First-principles data

At the HSE06 (partly with r2SCAN force constants) + T-matrix and Boltzmann transport level, Ta on In's site in wurtzite InN (P63mc) (charge +2, no free-carrier scattering, 1e20 defects/cm³) (remark: the same calculation in r2SCAN missed its lab check on dopants that give free carriers; the defect's scattering is probably a little low; from a small supercell, whose images affect the defect strongly) shows a κL (⊥ c, 300 K) of 75.2 W/(m·K) and a κL ∥ c at room temperature of 77.7 W/(m·K).

According to LAK with a full core hole on r2SCAN geometries, an O atom (neighbours Zn at 1.92 Å (which has 4 O), In at 2.04 Å (5 O), In at 2.06 Å (6 O)) in amorphous In-Ga-Zn oxide (In:Ga:Zn = 2:1:3) (defect-free, quenched sample 1, 1 eV broadening, energy scale calibrated to ZnO's measured peak) (remark: such values missed their lab check; a learned potential made the glass) has a leading-edge position of the O K-edge XAS at σ_abs = 0.25 Mb of 531.28 eV, a normalized first moment of the O K-edge XAS spectrum over 528–548 eV of 538.48 eV, a photon energy of the 1st of 3 absorption maxima at the oxygen K edge of 534.5 eV, an absorption peak position E_peak at the O K edge (peak 2 of 3) of 536.6 eV and an O K-edge absorption peak energy (3rd of 3 peaks) of 538.8 eV.